First-principles data

Formula, Theory, Remark, Result
Sn impurity in Cu at 380 °C and −0.8 GPa, VASP (PBE), positive pressure is hydrostatic tension, binding energy of the vacancy–solute complex 0.403 eV; solute–vacancy exchange barrier 0.373 eV; Q (impurity diffusion) 1.55 eV; log10 of the solute diffusion coefficient in cm²/s -14.02
Pb impurity in Cu at 380 °C and +0.2 GPa, our DFT code (LDA), positive pressure is hydrostatic tension, binding energy of the vacancy–solute complex 0.650 eV; ν_0 2.23 THz; Q (impurity diffusion) 1.55 eV; log10 of the solute diffusion coefficient in cm²/s -14.02
Sc impurity in Rh at 600 °C and −0.8 GPa, VASP (PBE), positive pressure is hydrostatic tension, binding energy of the vacancy–solute complex 0.105 eV; solute–vacancy exchange barrier 0.614 eV; solute-induced relaxation volume 4.54 Å³; log10 of the solute diffusion coefficient in cm²/s -19.72
Tl impurity in Cu at 350 °C and −1.5 GPa, our DFT code (LDA), positive pressure is hydrostatic tension, binding energy of the vacancy–solute complex 0.492 eV; solute–vacancy exchange barrier 0.320 eV; solute-induced relaxation volume 11.8 Å³; log10 of the solute diffusion coefficient in cm²/s -16.63
Sb in Ag at 430 °C and −1.5 GPa, VASP (PBE), positive pressure is hydrostatic tension, binding energy of the vacancy–solute complex 0.289 eV; solute–vacancy exchange barrier 0.476 eV; ν_0 1.93 THz; log10 of the solute diffusion coefficient in cm²/s -11.76
Ta impurity in Cu at 500 °C and +0.9 GPa, VASP (PBE), positive pressure is hydrostatic tension, binding energy of the vacancy–solute complex 0.0612 eV; solute-induced relaxation volume 8.42 Å³; ν_0 3.97 THz; log10 of the solute diffusion coefficient in cm²/s -13.24
Si impurity in Al at 155 °C and +0.7 GPa, VASP (PBE), positive pressure is hydrostatic tension, binding energy of the vacancy–solute complex 0.0785 eV; solute-induced relaxation volume -2.65 Å³; ν_0 2.40 THz; log10 of the solute diffusion coefficient in cm²/s -14.74
Bi impurity in Ag at 250 °C and −1.5 GPa, VASP (PBE), positive pressure is hydrostatic tension, binding energy of the vacancy–solute complex 0.321 eV; ν_0 1.73 THz; log10 of the solute diffusion coefficient in cm²/s -14.68
Sb impurity in Cu at 250 °C and −1.5 GPa, our DFT code (LDA), positive pressure is hydrostatic tension, binding energy of the vacancy–solute complex 0.608 eV; solute-induced relaxation volume 11.0 Å³; Q (impurity diffusion) 1.73 eV; log10 of the solute diffusion coefficient in cm²/s -18.72
In impurity in Ag at 425 °C and +0.7 GPa, our DFT code (LDA), positive pressure is hydrostatic tension, binding energy of the vacancy–solute complex 0.119 eV; solute–vacancy exchange barrier 0.510 eV; ν_0 2.07 THz; log10 of the solute diffusion coefficient in cm²/s -14.78
Hf impurity in Cu at 175 °C and −1.5 GPa, DFT-PBEsol, positive pressure is hydrostatic tension, binding energy of the vacancy–solute complex 0.257 eV; solute–vacancy exchange barrier 0.266 eV; solute-induced relaxation volume 10.5 Å³
Ga in Ag at 550 °C and +0.4 GPa, our DFT code (LDA), positive pressure is hydrostatic tension, binding energy of the vacancy–solute complex 0.0923 eV; solute–vacancy exchange barrier 0.376 eV; log10 of the solute diffusion coefficient in cm²/s -12.59